DFT results

According to HSE06, an Y substitutional on Hf complexed with an interstitial H atom (Y<sub>Hf</sub>–H<sub>i</sub>) in monoclinic hafnium oxide (M<sub>tot</sub> = 1 μ_B at q = -1, M<sub>tot</sub> = 0 μ_B at q = -2, metastable state at q = -1) (remark: one charge is never the lowest (negative U); the pair isn't bound at some charges; the host also self-traps holes; such energies were too low in their lab check) has a vertical emission energy if radiative (hole capture at charge -2) of 1.15 eV and a vertical photoionization energy (hole release from charge -1) of 4.88 eV.
At the DD-r2SCAN level, a Mg substitutional on Al complexed with an interstitial H atom (Mg<sub>Al</sub>–H<sub>i</sub>) in sapphire (alumina) (total magnetization (μB): 2 for q = +2, 1 for q = +1) (remark: it has rearranged away from the named sites; one charge is never the lowest (negative U); such values missed their lab check) shows a vertical emission energy if radiative (electron capture at charge +2) of 6.90 eV and a vertical photoionization energy (hole release from charge +2) of 3.24 eV.
At the DD-r2SCAN level, a C substitutional on Si complexed with a vacancy on the N sublattice (CSi–VN) in β-silicon nitride (N sublattice position coordinated by 3 Si atoms, mean separation 1.73 Å, total spin magnetization 0 μB (charge state +3), 1 μB (charge state +2)) (remark: one charge is never the lowest (negative U); such values missed their lab check) shows a vertical emission energy if radiative (electron capture at charge +3) of 3.25 eV and a vertical photoionization energy (hole release from charge +3) of 3.70 eV.
According to DD-r2SCAN, Au at a substitutional site complexed with Ge at a substitutional site (AuSi–GeSi) in silicon-I (total magnetization (μB): 2 for q = +1, 3 for q = 0) (remark: the spin is unsure; such values missed their lab check) has a vertical emission energy if radiative (electron capture at charge +1) of 0.84 eV, a vertical photoionization energy (electron release from charge 0) of 1.01 eV, a vertical emission energy if radiative (hole capture at charge 0) of 0.14 eV and a vertical photoionization energy (hole release from charge +1) of 0.31 eV.
According to HSE06, a Sn substitutional on Zr (SnZr) in baddeleyite (zirconia) (total magnetization (μB): 1 for q = -1, 0 for q = -2) (remark: one charge is never the lowest (negative U); such energies were too low in their lab check) has a vertical emission energy if radiative (electron capture at charge -1) of 0.15 eV and a vertical photoionization energy (electron release from charge -2) of 2.32 eV.
According to HISS, a Ga substitutional on Hf complexed with a vacancy on the O sublattice (GaHf–VO) in HZO (HfZrO<sub>4</sub>) [Pc] (O site, CN = 2 Hf + 1 Zr, ⟨d⟩ = 2.11 Å, M = 1 μB (q = -2) and 0 μB (q = -3)) (remark: it has rearranged away from the named sites; the host also self-traps holes; such values missed their lab check) has a vertical emission energy if radiative (hole capture at charge -3) of 5.00 eV.
According to DD-r2SCAN, interstitial H next to interstitial O in β-Ga2O3 [C2/m] (net spin 1 μB at charge 0 and 0 μB at charge -1, in a metastable form at charge 0) (remark: one charge is never the lowest (negative U); such values missed their lab check) has a vertical emission energy if radiative (electron capture at charge 0) of 0.55 eV and a vertical photoionization energy (electron release from charge -1) of 4.76 eV.
At the r2SCAN level, P on Si's site next to interstitial O in alpha-quartz SiO2 [P3221] (net spin 1 μB at charge 0 and 0 μB at charge -1, in a metastable form at charge -1) (remark: such energies were too low in their lab check) shows a vertical emission energy if radiative (electron capture at charge 0) of 2.03 eV, a vertical photoionization energy (electron release from charge -1) of 5.12 eV, a vertical emission energy if radiative (hole capture at charge -1) of 1.48 eV and a vertical photoionization energy (hole release from charge 0) of 4.58 eV.
According to DD-r2SCAN, As on N's site next to F on N's site in wurtzite GaN [P63mc] (net spin 1 μB at charge +1 and 0 μB at charge 0) (remark: one charge is never the lowest (negative U); such values missed their lab check) has a vertical emission energy if radiative (electron capture at charge +1) of 0.39 eV, a vertical photoionization energy (electron release from charge 0) of 2.48 eV, a vertical emission energy if radiative (hole capture at charge 0) of 1.21 eV and a vertical photoionization energy (hole release from charge +1) of 3.30 eV.
At the HISS level, a Sn substitutional on La (SnLa) in hexagonal lanthanum oxide [P-3m1] (M<sub>tot</sub> = 0 μ_B at q = +1, M<sub>tot</sub> = 1 μ_B at q = 0, metastable state at q = +1) (remark: one charge is never the lowest (negative U); such values missed their lab check) shows a vertical emission energy if radiative (electron capture at charge +1) of 0.82 eV and a vertical photoionization energy (electron release from charge 0) of 3.86 eV.
At the HISS level, a Cr substitutional on Ge (CrGe) in tetragonal germanium dioxide (total magnetization (μB): 2 for q = 0, 3 for q = -1) (remark: such values missed their lab check) shows a vertical emission energy if radiative (electron capture at charge 0) of 2.38 eV, a vertical photoionization energy (electron release from charge -1) of 4.31 eV, a vertical emission energy if radiative (hole capture at charge -1) of 0.73 eV and a vertical photoionization energy (hole release from charge 0) of 2.66 eV.
At the HISS level, a Co substitutional on Ti (CoTi) in anatase (titanium dioxide) (total magnetization (μB): 2 for q = +1, 1 for q = 0) (remark: the same atoms are lower as another defect; a lower electronic state was found; such values missed their lab check) shows a vertical emission energy if radiative (electron capture at charge +1) of 1.65 eV.
At the HISS level, a Ge substitutional on Si complexed with a Ti substitutional on Si (GeSi–TiSi) in 4H-silicon carbide [P6<sub>3</sub>mc] (first defect on the hexagonal (h) and second on the cubic (k) Si site, net magnetic moment 0 μB when the charge is 0 and 1 μB when it is -1) (remark: the pair isn't bound at some charges; such values missed their lab check) shows a vertical emission energy if radiative (electron capture at charge 0) of 0.17 eV, a vertical photoionization energy (electron release from charge -1) of 1.07 eV, a vertical emission energy if radiative (hole capture at charge -1) of 2.61 eV and a vertical photoionization energy (hole release from charge 0) of 3.51 eV.
According to DD-r2SCAN, interstitial Fe in zinc-blende GaAs [F-43m] (net spin 4 μB at charge +2 and 3 μB at charge +1, in a metastable form at charge +2) (remark: one charge would lose its carrier to a band; such values missed their lab check) has a vertical emission energy if radiative (electron capture at charge +2) of 1.27 eV and a vertical photoionization energy (hole release from charge +2) of 0.08 eV.
According to HSE06, a vanadium substitutional on B in boron nitride (BN) [F-43m] (total magnetization (μB): 0 for q = +2, 1 for q = +1) (remark: such energies were too low in their lab check) has a vertical emission energy if radiative (electron capture at charge +2) of 4.99 eV and a vertical photoionization energy (hole release from charge +2) of 0.80 eV.
At the HISS level, a C substitutional on N complexed with a vacancy on the Al sublattice (CN–VAl) in w-aluminum nitride (M<sub>tot</sub> = 1 μ_B at q = +1, M<sub>tot</sub> = 0 μ_B at q = 0, metastable state at q = +1) (remark: it has rearranged away from the named sites; one charge is never the lowest (negative U); the same atoms are lower as another defect; such values missed their lab check) shows a vertical emission energy if radiative (electron capture at charge +1) of 2.98 eV, a vertical photoionization energy (electron release from charge 0) of 5.06 eV, a vertical emission energy if radiative (hole capture at charge 0) of 1.56 eV and a vertical photoionization energy (hole release from charge +1) of 3.64 eV.
At the r2SCAN level, interstitial In in zinc-blende InP [F-43m] (net spin 1 μB at charge +2 and 0 μB at charge +1) (remark: such energies were too low in their lab check) shows a vertical emission energy if radiative (electron capture at charge +2) of 0.27 eV, a vertical photoionization energy (electron release from charge +1) of 0.60 eV, a vertical emission energy if radiative (hole capture at charge +1) of 0.43 eV and a vertical photoionization energy (hole release from charge +2) of 0.76 eV.
According to DD-r2SCAN, Ga at a substitutional site complexed with In at a substitutional site (GaGe–InGe) in alpha-germanium (total magnetization (μB): 0 for q = 0, 1 for q = -1) (remark: the pair isn't bound at some charges; such values missed their lab check) has a vertical emission energy if radiative (electron capture at charge 0) of 0.52 eV and a vertical photoionization energy (hole release from charge 0) of 0.18 eV.
At the r2SCAN level, a vanadium substitutional on Y in cubic yttrium oxide (Y sublattice position coordinated by 6 O atoms, mean separation 2.28 Å, total spin magnetization 0 μB (charge state +2), 1 μB (charge state +1)) (remark: the host also self-traps holes; such energies were too low in their lab check) shows a vertical emission energy if radiative (hole capture at charge +1) of 0.55 eV and a vertical photoionization energy (hole release from charge +2) of 2.83 eV.
According to HISS, a B substitutional on Si (BSi) in sinoite (disilicon dinitride oxide) (total magnetization (μB): 2 for q = +1, 1 for q = 0) (remark: such values missed their lab check) has a vertical emission energy if radiative (electron capture at charge +1) of 5.51 eV and a vertical photoionization energy (hole release from charge +1) of 1.92 eV.
According to HSE06, a Fe substitutional on Mg (FeMg) in periclase (magnesium oxide) (total magnetization (μB): 5 for q = +1, 4 for q = 0) (remark: such energies were too low in their lab check) has a vertical emission energy if radiative (electron capture at charge +1) of 2.32 eV, a vertical photoionization energy (electron release from charge 0) of 4.77 eV, a vertical emission energy if radiative (hole capture at charge 0) of 1.77 eV and a vertical photoionization energy (hole release from charge +1) of 4.22 eV.
At the HISS level, a vacancy of Be in wurtzite BeO [P63mc] (net spin 2 μB at charge 0 and 1 μB at charge -1) (remark: such values missed their lab check) shows a vertical emission energy if radiative (electron capture at charge 0) of 7.09 eV, a vertical photoionization energy (electron release from charge -1) of 9.85 eV, a vertical emission energy if radiative (hole capture at charge -1) of 0.99 eV and a vertical photoionization energy (hole release from charge 0) of 3.76 eV.
At the DD-r2SCAN level, As on O's site in bixbyite In2O3 [Ia-3] (net spin 0 μB at charge +5 and 1 μB at charge +4, in a metastable form at charge +5) (remark: it has rearranged away from the named sites; one charge is never the lowest (negative U); an unsure charge correction; the host also self-traps holes; such values missed their lab check) shows a vertical emission energy if radiative (hole capture at charge +4) of 0.30 eV.
According to r2SCAN, a B substitutional on Si complexed with a vacancy on the Si sublattice (BSi–VSi) in zinc-blende SiGe (atomically ordered alloy, net magnetization 0 μB/cell (q = +1), 1 μB/cell (q = 0)) (remark: the same atoms are lower as another defect; one charge would lose its carrier to a band; such energies were too low in their lab check) has a vertical emission energy if radiative (electron capture at charge +1) of 0.74 eV.
According to DD-r2SCAN, a N substitutional on O (NO) in cubic scandium oxide [Ia-3] (total magnetization (μB): 2 for q = +3, 1 for q = +2) (remark: one charge is never the lowest (negative U); such values missed their lab check) has a vertical emission energy if radiative (electron capture at charge +3) of 3.62 eV, a vertical photoionization energy (electron release from charge +2) of 6.44 eV, a vertical emission energy if radiative (hole capture at charge +2) of 0.27 eV and a vertical photoionization energy (hole release from charge +3) of 3.09 eV.
At the r2SCAN level, Cu on Zn's site in ZnTe [F-43m] (net spin 1 μB at charge 0 and 0 μB at charge -1) (remark: depends on the cell's size; such energies were too low in their lab check) shows a vertical emission energy if radiative (electron capture at charge 0) of 1.54 eV, a vertical photoionization energy (electron release from charge -1) of 1.66 eV, a vertical emission energy if radiative (hole capture at charge -1) of 0.14 eV and a vertical photoionization energy (hole release from charge 0) of 0.26 eV.
At the HSE06 level, a B substitutional on Si (BSi) in hafnon (hafnium silicate) (total magnetization (μB): 1 for q = 0, 0 for q = -1) (remark: such energies were too low in their lab check) shows a vertical emission energy if radiative (electron capture at charge 0) of 4.59 eV, a vertical photoionization energy (electron release from charge -1) of 7.05 eV, a vertical emission energy if radiative (hole capture at charge -1) of 0.20 eV and a vertical photoionization energy (hole release from charge 0) of 2.66 eV.